With HSE06 ΔSCF, we obtain for an O atom (bonded to 1 O at 1.46 Å and 2 Al at 1.87 to 1.90 Å; bonded to the added O; 3.4 Å into the amorphous Al2O3 from the interface) at interstitial O (charge 0; 2.9 Å into the amorphous Al2O3 from the interface) in a stack of all-amorphous Al₂O₃-on-InGa₃Zn₂O₈ stack (remark: atoms' shifts narrowly missed their lab check; one small model of the interface; includes a wider rearrangement of the stack) an O 1s XPS peak shift toward higher binding energy from the average position inside the amorphous Al₂O₃ before the defect is introduced of 2.16 eV.

Calculations on OH⁻-induced splitting of Al(NH₂)₂(NH₃)-NHAl(NH₂)₂(NH₃) (AlN model cluster) at its Al–N bond under aqueous conditions (3 extra explicit H2O, [etchant] = 1 M, hydrolysis pathway) with ωB97M-V/C-PCM//B3LYP-D4 (remark: this method missed its lab check; a structure keeps a stray imaginary mode; the metal has fewer neighbors than in many solids, so may react far more easily than its film; the metal may hold too few waters; ωB97M-V's barriers on metals are below measured ones; forms with a further bridge, which can be much lower, were left out) yield a Gibbs free energy barrier at 25 °C (largest rise from the reactants or any preceding minimum) of 35.7 kJ/mol and a log10 k (Eyring, per bond, k in s⁻¹, 25 °C, 1 M etchant) of 6.5.

With DD-RSH-CAM, we obtain for a Cu_Al center in AlSb (aluminum antimonide) (remark: spin-orbit coupling matters here, and is left out; may be too deep; less sure for a partly filled d or f shell; this method missed its lab check) an ε(-/2-) − Ev of 0.66 eV and an Ec − ε(-/2-) of 1.13 eV.

With a mean-field microkinetic model on RPBE//rev-vdW-DF2 (worse than guessing on published processes), we obtain for thermal (plasma-free) ALD of W on W(110), WF₆ + CH₃CH₂OH chemistry (doses: 10 Pa for 2 s then 100 Pa for 10 s, with 5 s purges) (remark: this model missed its lab check; no growth of W, with solid WC favoured; that may be false, as this functional puts deposition too far uphill; not yet steady) a net W deposition per ALD cycle at 400 °C of -0.065 atoms/nm².

With r²SCAN+rVV10, we obtain for a surface O atom (bonded to H and 2 Al, and to Ta of the adsorbate; donating 2 H bonds to O; level with the adsorbate-free surface's top heavy atom) beside the adsorbed product of the step O-H* + O-TaCl4* → (O)2TaCl3* + HCl (earlier: TaCl5 binds at O-H and loses Cl as HCl) on hydroxylated α-Al2O3(0001), with 15.3 bridging OH per nm² (coverage 0.73 per nm²) (remark: the product may have lower forms) a d(O–H) of 0.98 Å, a smallest bond length d(O–Al) of 1.87 Å, a largest bond length d(O–Al) of 2.06 Å, a substrate–adsorbate bond distance d(O–Ta) of 2.21 Å and a minimum d(H···A) for hydrogen bonds donated to O of 2.06 Å.

With r²SCAN on HSE06 geometries, we obtain for Y_Al-V_N in AlN (aluminum nitride) (net charge -1, S = 1 spin state, roughly Cs-symmetric) (remark: the ground state is unsure) a N↑ − N↓ summed over all Al atoms of 1.01 electrons, a N↑ − N↓ summed over all N atoms of 0.50 electrons and a N↑ − N↓ summed over all Y atoms of 0.49 electrons.

Calculations on a free-standing (001) film of 6 cation layers cut from polar orthorhombic (Pca21) ZrO2 (polar axis c, 1×2 cell, with 2 × (OH⁻ added on the positive face and H⁺ added on the negative face), doped with 2 Sm for Zr and 1 O vacancy per 53 Å² cell, dopants in the outermost cation layer at the polarization's negative face) with one-shot HSE06 on r²SCAN+rVV10 orbitals and geometries (remark: not checked against measurements; sensitive to the arrangement of H; the k-mesh can miss a band edge; 4f levels left out) yield an ionisation energy of the positively polarised face of 7.45 eV, an ionisation energy I of the surface with negative bound charge of 6.61 eV, an electron affinity of the positive polar surface of 2.42 eV, an Eea (negatively polarised face) of 1.58 eV and a computed energy band gap (counting any surface states) of 5.0 eV.

With LC-ωPBE-D3(BJ)/SMD//B3LYP-D4, we obtain for aqueous Y-O scission with F⁻ as the etching species (YF₂(H₂O)-OY(OH)₂(H₂O) cluster for Y₂O₃) (3 extra explicit H2O, [etchant] = 1 M, incoming ligand coordinates to the metal first) (remark: this method missed its lab check; in ωB97M-V/SMD it lies below a neighboring minimum, so is no barrier from that side; includes the metal's uptake of water; the metal may hold too few waters; forms with a further bridge, which can be much lower, were left out) a free energy at 25 °C of the third activated complex (cleavage of the Y-O bond) with the separated reactants taken as zero of -36.7 kJ/mol.

Calculations on P_C-Ti_Si in 4H-silicon carbide (space group P6₃mc) (4H polytype, charge 0, spin 1/2, on the quasi-cubic site of C and the quasi-cubic site of Si, about Cs symmetry, nucleus: C with 4 Si at 1.87 to 1.89 Å, 4.04 Å from the atom with the most spin, mean of 2 alike) with r²SCAN on HSE06 geometries (remark: not fully relaxed) yield an atomic spin population (Voronoi partitioning) of 0.012 electrons.

Calculations on an In atom (bonded to 5 O; 2.55 Å from the defect) at an O vacancy with one H 3.6 Å away (charge -1; as H on metal; the missing O was bonded to 1 In and 2 Ga; the metals nearest to the vacant site are In at 1.5 Å, Ga at 1.7 Å, In at 2.5 Å, Ga at 3.0 Å and Ga at 3.3 Å) in indium gallium oxide (amorphous, 1 In per 2 Ga) with HSE06 on r²SCAN geometries (remark: such values missed their lab check, which had only other elements; a learned potential made the glass; metals trap two of the electrons, and in HSE06 such forms are almost never as stable as charge +1; the sign means little, as η is near 1) yield a quadrupole coupling constant C_Q of ¹¹⁵In of 313 MHz.

Calculations on a Zn atom (bonded to 4 O; 2.84 Å from the defect) at an O vacancy with one H 3.7 Å away (charge -1; as H on metal; the missing O was bonded to 1 In and 2 Zn; the metals nearest to the vacant site are Zn at 1.7 Å, In at 1.8 Å, Zn at 1.8 Å, Zn at 3.0 Å and In at 3.4 Å) in indium zinc oxide (amorphous, 2 In per 1 Zn) with DFT-r2SCAN (remark: not checked against measurements; a learned potential made the glass; it may ionize in a larger cell; metals trap two of the electrons, and in HSE06 such forms are almost never as stable as charge +1; without the cell's charged background, about 0.2 eV higher per unit of positive charge; with the core hole its sign may differ) yield a Zn 1s binding energy shift in the initial-state approximation, relative to the Zn mean in the pristine film of -0.26 eV and an initial-state zinc 1s core-electron binding energy minus that of the same atom without the defect of 0.04 eV.

With rev-vdW-DF2, we obtain for Si₃H₈* → SiH₃SiHSiH₃* + H* on I-precovered, Si-terminated tetragonal MoSi₂(112) (5.6 I/nm²) (1.24 nm² surface supercell) (remark: this method missed its lab check on clean surfaces' barriers; the surface itself rearranges; the barrier may be far too high, as the path may not begin at the reactant's lowest pose; the layer rearranges into a higher form than its reference, and a lower one may exist; the search may have missed a lower arrangement of the layer) an ETS − EIS, with the adsorbed reactant as initial state of 1.24 eV.

With r²SCAN with half a core hole, we obtain for an O atom (neighbours Zn at 1.91 Å (which has 4 O), In at 2.07 Å (5 O), In at 2.15 Å (4 O); 3.46 Å from the defect) at an O vacancy (charge 0; the missing O was bonded to 3 In and 1 Zn; nearest metals In at 1.9 Å, In at 2.2 Å, Zn at 2.5 Å, In at 2.6 Å and Ga at 3.2 Å) in amorphous 4:1:1 indium-gallium-zinc oxide (1 eV smearing, energy calibration from the experimental ZnO peak position) (remark: such values missed their lab check; a learned potential made the glass) a photon energy at which the O K-edge absorption cross section first reaches 0.25 Mb of 530.75 eV, a spectral centroid Ec of the oxygen K-edge absorption in the range 528 to 548 eV of 538.25 eV, an energy position of peak 1 of 3 in the O K-edge X-ray absorption near-edge structure of 534.3 eV, a photon energy of O K-edge absorption peak 2 of 3 of 536.4 eV and a hν at O K-edge XAS peak 3 of 3 of 539.3 eV.

With DFT-HSE06, we obtain for F_O-Mg_Hf in o-hafnium oxide (space group Pca2₁) (charge 0, spin 1/2, on the O site with 3 Hf at a mean 2.10 Å, about C1 symmetry, nucleus: O with 2 Hf at 2.00 to 2.09 Å and 1 Mg at 2.16 Å, 2.62 Å from the atom with the most spin) (remark: this charge is never the stable one; the electron may be partly the host's own) a p contribution to the site's PAW-sphere spin magnetisation of 0.042 electrons.

With DFT-PBEsol, we obtain for Ca-doped, O-deficient tetragonal Hf₀.₇₅Zr₀.₂₅O₂ (P42/nmc) with Ca on 3.12% of cation sites and compensating vacancies on 1.56% of O sites (zero stress, one Hf₂₃Zr₈CaO₆₃ special quasirandom structure (SQS)) (remark: the same calculation in r2SCAN+rVV10 missed its lab check) an energy referenced to the polar Pca21 structure of 42.4 meV per formula unit.

With r²SCAN ΔSCF on r²SCAN+rVV10 geometries, we obtain for a surface Ga atom (bonded to 3 N, and to F of the adsorbate; 0.1 Å above the adsorbate-free surface's top heavy atom) beside reacted NF3 (split into N2 (with N from the slab, on Ga) and 3 × F (on Ga)) on bare GaN(10-10) (coverage 1.01 per nm²) (remark: its lab check passed, but had no case like this; its calibration, in a metal, may not carry over; other products may be lower) an EB(Ga 2p3/2) (adsorbate-free surface E_vac = 0, calibrated to one experimental line) of 1121.31 eV.